First-principles data

Calculations on the reaction SiF* → F* + Si* on Si-terminated C54-TiSi2(111) precovered with 8.8 Si per nm² (1.36 nm² cell) with optB88-vdW//rev-vdW-DF2 (remark: the same calculation in rev-vdW-DF2 missed its lab check on clean surfaces' barriers) yield an Ea from the adsorbed reactant of 1.01 eV, a reverse activation barrier from the separately adsorbed products of 0.88 eV and a ΔΔE_TS (covered − clean, each vs. gas phase) of 0.45 eV.